| Crystal | Symmetry | Case | Theory | Remark | Average phonon-defect scattering rate at 2 THz due to the mass difference only [ns⁻¹] | Average phonon-defect scattering rate at 3 THz due to the mass difference only [ns⁻¹] | Average phonon-defect scattering rate at 4 THz due to the mass difference only [ns⁻¹] | Average phonon-defect scattering rate at 6 THz due to the mass difference only [ns⁻¹] | Average phonon-defect scattering rate at 8 THz due to the mass difference only [ns⁻¹] | Average phonon-defect scattering rate at 12 THz due to the mass difference only [ns⁻¹] |
|---|---|---|---|---|---|---|---|---|---|---|
| 3C-silicon carbide | F-43m | C-site H, neutral charge state, spin S = 1/2, off-site relaxation of hydrogen, concentration 1x10^20 cm^-3 | r²SCAN + T-matrix and Boltzmann transport | this method missed its lab check; leaves out scattering by the defect's spin or reorientation | 0.0096 | 0.049 | 0.15 | 0.77 | 2.8 | 6.0 |